- a-InGaZnO4 model prepared by cooling at 3 K/ps, O atom (bonded to 1 In, 1 Ga and 2 Zn; 3.68 Å from the defect) at an O vacancy (charge +2; the missing O was bonded to 1 In, 1 Ga and 2 Zn; nearest metals Zn at 1.8 Å, Zn at 1.8 Å, Ga at 2.7 Å, In at 3.0 Å and Zn at 3.0 Å): DFT-r2SCAN (remark: such values missed their lab check; a learned potential made the glass; includes a lasting rearrangement of the glass) ¹⁷O quadrupolar coupling constant C_Q -3.61 MHz, EFG asymmetry parameter η 0.23